| compound | symmetry | functional | remark | result |
|---|---|---|---|---|
| AlCdLuC₂ | P4̄m2, #115 | PBEsol | doubtful: it includes the strain energy of another functional's geometry | formation energy 0.45 eV per atom |
| B2 ZnY | - | PET-OMAD-S (machine-learned potential) | without LO-TO splitting | maximum zone-center phonon frequency (no LO-TO splitting) 149 cm-1 |